Simulation summary

crystal & symmetry & theory & remark & top optical phonon [cm-1] \\
\hline
Au$_{2}$AlGaO$_{4}$ & R$\bar{3}$m & DFT (LDA) & without LO-TO splitting & 739 \\
Al$_{3}$PAsSb & P3m1 & PET-OMAD-S+D3(BJ) (machine-learned potential) & without LO-TO splitting & 445 \\